First-principles data

We ran DFT (PBEsol) on CsRb<sub>2</sub>InBr<sub>3</sub>Cl (space group Pm) and found that its volume is 39.2 Å³ per atom.

We ran SevenNet-0 (machine-learned potential) on LiLuC<sub>2</sub>O<sub>6</sub> (space group R-3) and found that its volume is 10.8 Å³ per atom.